Simulation summary

According to transition-state theory on r2SCAN+rVV10 (no better than guessing on published processes), the initial uptake of bis(cyclopentadienyl)dimethylhafnium after the inhibitor bis(dimethylamino)dimethylsilane (100 Pa; a layer with a one-molecule gap in each cell wherever it stays) on bare W(110) versus amorphous Si3N4 with 4.3 NH2 and 4.3 NH per nm² (precursor at 10 Pa) (remark: this method missed its lab check on sticking probabilities; first steps on ideal surfaces, not a film's selectivity; one patch of a glass that a learned potential made; the limits are for a further step that takes 1 s or no time; the slab has a lower form; this approach missed its lab check on selectivity; uptake on W(110) is rough) has a lower limit of log10 of the uptake-rate ratio W(110)/Si3N4 at 250 °C of 3.2, a lower limit of log10 of the uptake-rate ratio W(110)/Si3N4 at 350 °C of 0.6, an upper bound for the uptake rate on W(110) relative to that on Si3N4, as log10, at 250 °C of 7.9 and an upper bound for the uptake rate on W(110) relative to that on Si3N4, as log10, at 350 °C of 7.7.